Q: What does RPBE on rescaled r2SCAN geometries give for a free-standing 1.47 nm thick (100) film of Cu3Al in Pmmn (with the a axis shorter than b, 7 atomic layers)?
A: The density of states at the Fermi level is 0.375 states/(eV atom).

Task: estimate the RPBE on rescaled r2SCAN geometries result for a free-standing [2-1-10] NW (diameter 1.08 nm) of niobium disilicide (NbSi2) in P6222 (30 atoms per unit cell, composition Nb10Si20) (remark: partly reconstructed from the ideal cut; functionals differ widely on its moments; its moments gain little, and may vanish with more k-points).
Answer: density of states at the Fermi level 0.493 states/(eV atom)